According to r2SCAN, tetragonal ZrFe4B2 (P42/mnm, tetragonal) has a width of the energy range where the principal components of Re ε differ in sign of 0.00 eV and an average interband contribution to Im(ε) in the 800–2500 nm range of 42.
According to r2SCAN, tetragonal Y5Ru4Cu (P4/mmm, tetragonal) has a width of the energy range where the principal components of Re ε differ in sign of 0.00 eV and an average interband contribution to Im(ε) in the 800–2500 nm range of 27.